transition-state theory on r2SCAN+rVV10 predicts that PCl3 adsorbed on a-Si₃N₄ slab terminated by NH₂ (4.3 nm⁻²) and NH (4.3 nm⁻²) (supercell area of 1.16 nm²) (remark: not checked against measurements; one patch of a glass that a learned potential made; the adsorbed molecule has a nearly broken bond; the slab has a lower form) has a Arrhenius activation energy of molecular desorption (250 °C) of 0.78 eV, a log10 of the prefactor of molecular desorption in s⁻¹ (250 °C) of 16.9, a log10 of the rate constant of molecular desorption in s⁻¹ (150 °C) of 7.6, a log10 of the rate constant of molecular desorption in s⁻¹ (250 °C) of 9.4, a log10 of the rate constant of molecular desorption in s⁻¹ (350 °C) of 10.6 and a log10 of the rate constant of molecular desorption in s⁻¹ (450 °C) of 11.4.
transition-state theory on ωB97M-V//r2SCAN+rVV10 predicts that butylsilane adsorbed on methylated amorphous SiO₂ with 2.8 × 10¹⁴ Si-CH₃/cm² and 1.4 × 10¹⁴ OH/cm² (SiOCH model) (supercell area of 1.45 nm²) (remark: not checked against measurements; one patch of a glass that a learned potential made; the slab may have a lower form) has a Arrhenius activation energy of molecular desorption (250 °C) of 0.57 eV, a log10 of the rate constant of molecular desorption in s⁻¹ (150 °C) of 10.5, a log10 of the rate constant of molecular desorption in s⁻¹ (250 °C) of 11.9 and a log10 of the rate constant of molecular desorption in s⁻¹ (350 °C) of 12.7.
transition-state theory on ωB97M-V//r2SCAN+rVV10 gives (1-ethyl-1,4-cyclohexadiene)(ethylbenzene)ruthenium adsorbed on amorphous Al2O3 with 7.2 OH per nm² (1.11 nm² cell) (remark: not checked against measurements; one patch of a glass that a learned potential made; the slab has a lower form) a Arrhenius activation energy of molecular desorption (250 °C) of 1.22 eV, a log10 of the rate constant of molecular desorption in s⁻¹ (150 °C) of 4.0, a log10 of the rate constant of molecular desorption in s⁻¹ (250 °C) of 6.8, a log10 of the rate constant of molecular desorption in s⁻¹ (350 °C) of 8.7 and a log10 of the rate constant of molecular desorption in s⁻¹ (450 °C) of 10.0.
transition-state theory on optB88-vdW//r2SCAN+rVV10 gives WCl5 adsorbed on clean W(110) surface (supercell area of 1.13 nm²) (remark: not checked against measurements; a lower, reacted state exists) a Arrhenius activation energy of molecular desorption (250 °C) of 5.38 eV, a log10 of the rate constant of molecular desorption in s⁻¹ (150 °C) of -45.8, a log10 of the rate constant of molecular desorption in s⁻¹ (250 °C) of -33.5, a log10 of the rate constant of molecular desorption in s⁻¹ (350 °C) of -25.2 and a log10 of the rate constant of molecular desorption in s⁻¹ (450 °C) of -19.2.
transition-state theory on r2SCAN+rVV10 gives (cyclopentadienyl)tris(dimethylamido)hafnium adsorbed on a full inhibitor layer of iodoethane (bound by EtI → C2H4* + I* + ½ H2; 2.5 per nm²) on clean Ru(0001) surface (supercell area of 1.57 nm²) (remark: not checked against measurements; with estimated vibrations) a Arrhenius activation energy of molecular desorption (250 °C) of 0.83 eV, a log10 of the prefactor of molecular desorption in s⁻¹ (250 °C) of 19.1, a log10 of the rate constant of molecular desorption in s⁻¹ (150 °C) of 9.3, a log10 of the rate constant of molecular desorption in s⁻¹ (250 °C) of 11.2 and a log10 of the rate constant of molecular desorption in s⁻¹ (350 °C) of 12.4.